Computed values

Cs2SrCdSb2 in P-4m2
functional: r2SCAN
average electron effective mass: 0.16 mₑ

CuGa2PS2 in No. 119
functional: HSE06
average electron effective mass: 0.20 mₑ

Ba2LaTaO6 in No. 12, +1% strain along [100], no Poisson relaxation
functional: r2SCAN
remark: doubtful
average electron effective mass: 0.76 mₑ

ZrTi2Pt3Si3 in P3m1, -2% biaxial strain in the (0001) plane
functional: PBEsol
average electron effective mass: 0.46 mₑ

Li3CrH6 in No. 12
functional: vdW-DF2
remark: doubtful
average electron effective mass: 1.55 mₑ

RhC6N6H3 in No. 162
functional: rVV10
remark: doubtful: it relaxed to a cell whose proportions differ from the given one's by over 8%
average electron effective mass: 2.02 mₑ

CaPtO3 in Cmcm, +0.75% shear strain between [100] and [010]
functional: LDA
remark: doubtful: the differences between the cells may be largely numerical noise or rounding
average electron effective mass: 1.04 mₑ

chalcopyrite MgGeAs2, pressure: 2 GPa
functional: PBEsol
average electron effective mass: 0.08 mₑ

Na2TlNbO4 in No. 121, +1% biaxial strain parallel to (110)
functional: HSE06
average electron effective mass: 0.64 mₑ

RbBiCl6 in No. 166
functional: r2SCAN
average electron effective mass: 0.57 mₑ

Mg4STe3 in No. 156
functional: vdW-DF-cx
average electron effective mass: 0.24 mₑ

Na2Se in No. 224, using the Ag2Se cell parameters
functional: LDA+SOC
average electron effective mass: 0.23 mₑ